Simulation summary

## Mg7SiN6 (space group Ibam)
HSE06 results
calculated electronic band gap: 2.82 eV

## wurtzite indium(III) phosphide (space group P63mc)
r2SCAN results
G-modulus: 34 GPa
Young's modulus: 87 GPa
observed: InP (F-43m): shear modulus = 34 GPa, Young's modulus = 86 GPa

## Li6Sb2As (space group P-62m)
r2SCAN results
density ρ: 3.63 g/cm³
energy above the convex hull of competing phases: 18 meV/atom
crystal binding energy relative to isolated atoms: 2.62 eV/atom
total density of states (TDOS) at E_F: 0.22 per eV per atom

## ZnSc2Se4 (space group Fd-3m)
r2SCAN's bands fitted to HSE06's (with spin-orbit coupling) results
SOC-included HSE06 gap of the input bands: 0.83 eV

## SrTi(BO3)2 (space group R-3)
r2SCAN results
density ρ: 3.73 g/cm³
energy above the convex hull of competing phases: 8 meV/atom
crystal binding energy relative to isolated atoms: 6.64 eV/atom

## ScInO3 (space group P63cm), (11-21) surface
r2SCAN results
surface energy: 1.17 J/m2

## In3AsP2 (space group Imm2)
r2SCAN results
calculated smallest direct gap: 0.68 eV

## Ba2CuScO4 (space group P4/mmm)
derived from AMSET without the carriers' screening of phonons (r2SCAN's bands fitted to HSE06's, with spin-orbit coupling), and from the phonons' Boltzmann equation (r2SCAN+U+rVV10) results
maximum n-type thermoelectric figure of merit at 600 K (κ_L scaled from 300 K): 0.081

## FeB2O4 (space group P-1)
r2SCAN+U results
formation enthalpy: -2.33 eV/atom

## gamma-InSe (space group R3m)
r2SCAN+rVV10 results
cell volume per atom: 29.4 Å^3/atom

## Pt3Te2 (space group Cmcm)
r2SCAN results
cell volume per atom: 20.0 Å^3/atom

## Zr3Mn4Ge4 (space group Immm), (013) surface plane
r2SCAN results
surface energy: 1.74 J/m2